Computed values

A zirconium dopant on a hafnium site paired with a scandium dopant on a hafnium site in monoclinic HfO$_{2}$ in P2$_{1}$/c (charge +1, spin 1, about C1 symmetry, nucleus: Zr with 7 O at 2.04 to 2.28 Å, part of the defect, 4.53 Å from the atom with the most spin) was studied in DD-PBE0 on HSE06 geometries (remark: the isotropic part is numerically unsure by about 3 MHz; the isotropic part lacks core polarization), where its isotropic ⁹¹Zr hyperfine coupling a equals 0.76 MHz. W on Zr's site in monoclinic ZrO2 in P21/c (charge 0, spin 1, about C1 symmetry, nucleus: Zr with 7 O at 2.05 to 2.28 Å, 3.44 Å from the atom with the most spin) was studied in PBEsol on HSE06 geometries (remark: hardly checked against measurements for such a metal; the isotropic part is numerically unsure by about 3 MHz; the isotropic part lacks core polarization), where its isotropic ⁹¹Zr hyperfine coupling a equals -5.45 MHz. A manganese dopant on a hafnium site in ordered Hf$_{0.5}$Zr$_{0.5}$O$_{2}$ in Pc (polar orthorhombic phase, Hf and Zr in alternate (001) planes, charge -1, spin 2, about C1 symmetry, nucleus: Zr with 7 O at 2.04 to 2.25 Å, 3.37 Å from the atom with the most spin) was studied in DD-PBE0 on HSE06 geometries (remark: hardly checked against measurements for such a metal; the isotropic part is numerically unsure by about 3 MHz; the isotropic part lacks core polarization), where its isotropic ⁹¹Zr hyperfine coupling a equals -1.75 MHz. A lanthanum dopant on a zirconium site paired with a fluorine dopant on an oxygen site in zircon (ZrSiO$_{4}$) (charge +1, spin 1/2, about C1 symmetry, nucleus: Zr with 8 O at 2.05 to 2.31 Å, 2.11 Å from the atom with the most spin) was studied in PBEsol on HSE06 geometries (remark: the defect's images may have set the spin's place; the isotropic part is numerically unsure by about 3 MHz; the isotropic part lacks core polarization), where its isotropic ⁹¹Zr hyperfine coupling a equals 7.83 MHz.